We ran r2SCAN+rVV10 on atomic Cl adsorbed on Si(111), with one Cl on each top Si atom (coverage 0.87 per nm²) (remark: a bond of the surface opens) and found that its surface distortion energy is 2.56 eV, its interaction energy of adsorbate and substrate frozen in their adsorbed geometries is -2.99 eV, its E_c^nl contribution to E_ads is -0.20 eV, its change in zero-point vibrational energy on adsorption is 0.04 eV and its highest harmonic wavenumber of the adsorbate is 535 1/cm.
When Hf(OiPr)4 adsorbed on bare W(110) (coverage 0.67 per nm², intact) is calculated with r2SCAN+rVV10, the surface distortion energy is 0.57 eV, the ΔE_def of the adsorbate is 3.40 eV, the interaction energy of adsorbate and substrate frozen in their adsorbed geometries is -7.93 eV and the E_c^nl contribution to E_ads is -1.58 eV.
When W(NtBu)2(NMe2)2 adsorbed on bare Ru(0001) (coverage 0.63 per nm², intact) is calculated with r2SCAN+rVV10 (remark: partly dissociated, with a bond stretched by over 18%; at best metastable, as a reacted form is lower in r2SCAN+rVV10), the surface distortion energy is 0.48 eV, the ΔE_def of the adsorbate is 6.76 eV, the interaction energy of adsorbate and substrate frozen in their adsorbed geometries is -11.29 eV and the E_c^nl contribution to E_ads is -1.94 eV.
When N2O adsorbed on TiN(111), with a full layer of NH in the places of the next N (coverage 1.08 per nm², intact) is calculated with r2SCAN+rVV10 (remark: an idealized termination), the surface distortion energy is 0.01 eV, the ΔE_def of the adsorbate is 0.00 eV, the interaction energy of adsorbate and substrate frozen in their adsorbed geometries is -0.20 eV, the E_c^nl contribution to E_ads is -0.13 eV, the change in zero-point vibrational energy on adsorption is 0.01 eV and the highest harmonic wavenumber of the adsorbate is 2333 1/cm.
When iPrCpH adsorbed on hydroxylated α-Al2O3(0001), with 15.3 bridging OH per nm² (coverage 0.73 per nm², intact) is calculated with r2SCAN+rVV10, the surface distortion energy is 0.05 eV, the ΔE_def of the adsorbate is 0.01 eV, the interaction energy of adsorbate and substrate frozen in their adsorbed geometries is -0.85 eV and the E_c^nl contribution to E_ads is -0.44 eV.
We ran r2SCAN+rVV10 on AlMe3 adsorbed on Ge(100)-(2×1), with one SH and one H on each dimer, and every SH on the same side of the row (coverage 0.78 per nm², intact) (remark: at best metastable, as a reacted form is lower in r2SCAN+rVV10) and found that its surface distortion energy is 0.15 eV, its ΔE_def of the adsorbate is 0.21 eV, its interaction energy of adsorbate and substrate frozen in their adsorbed geometries is -1.15 eV and its E_c^nl contribution to E_ads is -0.30 eV.
We ran r2SCAN+rVV10 on H2S on the (0001) face of β-Si3N4 carrying 6.0 Si–H and 6.0 NH per square nanometre (coverage 0.67 per nm², intact) and found that its surface distortion energy is 0.01 eV, its ΔE_def of the adsorbate is 0.00 eV, its interaction energy of adsorbate and substrate frozen in their adsorbed geometries is -0.28 eV, its E_c^nl contribution to E_ads is -0.12 eV, its change in zero-point vibrational energy on adsorption is 0.03 eV and its highest harmonic wavenumber of the adsorbate is 2706 1/cm.
When BuNH2 adsorbed on amorphous SiO2 with 2.1 OSiMe3 and 2.1 OH per nm² (coverage 0.69 per nm², intact) is calculated with r2SCAN+rVV10 (remark: distant slab atoms move, so it may depend on the cell's size; one small patch, and a learned potential made the glass; the surface is metastable, as it has a lower form), the surface distortion energy is 0.32 eV, the ΔE_def of the adsorbate is 0.02 eV, the interaction energy of adsorbate and substrate frozen in their adsorbed geometries is -1.34 eV and the E_c^nl contribution to E_ads is -0.38 eV.
We ran r2SCAN+rVV10 on AlCl3 on the OH/H-terminated Si0.5Ge0.5(100) surface (OH on each dimer's Si, H on its Ge, on alternate sides of the row) (coverage 0.82 per nm², intact) (remark: one random arrangement of the alloy) and found that its surface distortion energy is 0.26 eV, its ΔE_def of the adsorbate is 0.41 eV, its interaction energy of adsorbate and substrate frozen in their adsorbed geometries is -2.56 eV, its E_c^nl contribution to E_ads is -0.31 eV, its change in zero-point vibrational energy on adsorption is 0.03 eV and its highest harmonic wavenumber of the adsorbate is 568 1/cm.
When TiBr4 on clean monoclinic ZrO2(-111) (coverage 0.75 per nm², intact) is calculated with r2SCAN+rVV10, the surface distortion energy is 1.97 eV, the ΔE_def of the adsorbate is 2.46 eV, the interaction energy of adsorbate and substrate frozen in their adsorbed geometries is -7.56 eV, the E_c^nl contribution to E_ads is -0.66 eV, the change in zero-point vibrational energy on adsorption is 0.02 eV and the highest harmonic wavenumber of the adsorbate is 805 1/cm.
We ran r2SCAN+rVV10 on SiMe3Cl adsorbed on Mo(110), with half a layer of O in threefold hollows (2×1) (coverage 0.89 per nm², intact) (remark: at best metastable, as a reacted form is lower in r2SCAN+rVV10) and found that its surface distortion energy is 0.07 eV, its ΔE_def of the adsorbate is 0.07 eV, its interaction energy of adsorbate and substrate frozen in their adsorbed geometries is -0.87 eV and its E_c^nl contribution to E_ads is -0.47 eV.
When AlMe2(OiPr) adsorbed on fluorinated wurtzite ZnO(10-10), with 11.9 F per nm² (coverage 0.75 per nm², intact) is calculated with r2SCAN+rVV10 (remark: the surface is metastable, as it has a lower form; at best metastable, as a reacted form is lower in r2SCAN+rVV10; a bond of the surface opens), the surface distortion energy is 1.60 eV, the ΔE_def of the adsorbate is 0.98 eV, the interaction energy of adsorbate and substrate frozen in their adsorbed geometries is -5.24 eV and the E_c^nl contribution to E_ads is -0.59 eV.
When EtSH adsorbed on hydroxylated bixbyite Y2O3(111), with 3.1 bridging OH per nm² (coverage 0.52 per nm², intact) is calculated with r2SCAN+rVV10 (remark: at best metastable, as a reacted form is lower in r2SCAN+rVV10), the surface distortion energy is 0.22 eV, the ΔE_def of the adsorbate is 0.05 eV, the interaction energy of adsorbate and substrate frozen in their adsorbed geometries is -1.11 eV and the E_c^nl contribution to E_ads is -0.27 eV.
When AlMe3 adsorbed on a free monolayer of MoS2 (coverage 0.72 per nm², intact) is calculated with r2SCAN+rVV10, the surface distortion energy is 0.01 eV, the ΔE_def of the adsorbate is 0.11 eV, the interaction energy of adsorbate and substrate frozen in their adsorbed geometries is -0.66 eV and the E_c^nl contribution to E_ads is -0.34 eV.
When SiMeCl3 adsorbed on bare Ir(111) (coverage 0.98 per nm², intact) is calculated with r2SCAN+rVV10 (remark: at best metastable, as a reacted form is lower in r2SCAN+rVV10), the surface distortion energy is 0.01 eV, the ΔE_def of the adsorbate is 0.01 eV, the interaction energy of adsorbate and substrate frozen in their adsorbed geometries is -0.67 eV and the E_c^nl contribution to E_ads is -0.50 eV.
We ran r2SCAN+rVV10 on HCOOH on Ta-ended bare θ-TaN(0001) (coverage 1.12 per nm², intact) (remark: the surface is metastable, as it has a lower form; at best metastable, as a reacted form is lower in r2SCAN+rVV10) and found that its surface distortion energy is 0.16 eV, its ΔE_def of the adsorbate is 4.03 eV, its interaction energy of adsorbate and substrate frozen in their adsorbed geometries is -6.96 eV, its E_c^nl contribution to E_ads is -0.33 eV, its change in zero-point vibrational energy on adsorption is 0.00 eV and its highest harmonic wavenumber of the adsorbate is 3613 1/cm.